With transition-state theory on rev-vdW-DF2//r2SCAN+rVV10 (no better than guessing on published processes), we obtain for the initial uptake of methoxo(methyl)bis(methylcyclopentadienyl)hafnium after the inhibitor butanal (100 Pa; a full layer wherever it stays) on pair of bare W(110) and, as its reference, amorphous SiO2 with 4.1 OH/nm² (precursor partial pressure 10 Pa) (remark: this method missed its lab check on sticking probabilities; first steps on ideal surfaces, not a film's selectivity; one patch of a glass that a learned potential made; the reference surface relaxed to a lower form; the slab has a lower form; this approach missed its lab check on selectivity; uptake on W(110) may be too high) a lg of the substrate-to-substrate uptake rate ratio, W(110) divided by SiO2, T = 150 °C of -22.3, a lg of the substrate-to-substrate uptake rate ratio, W(110) divided by SiO2, T = 250 °C of -18.8 and a lg of the substrate-to-substrate uptake rate ratio, W(110) divided by SiO2, T = 350 °C of -15.9.